First-principles data

HfSeH₂ (R3̄m, no. 166), biaxially strained by -1% in the (0001) plane | rev-vdW-DF2 | volume 12.5 Å³ per atom
tetragonal perovskite SrHfO₃ | HSE06 hybrid DFT | theoretical band gap 5.65 eV [experiment: SrHfO3 (cubic perovskite, Pm-3m): band gap = 6.1 eV]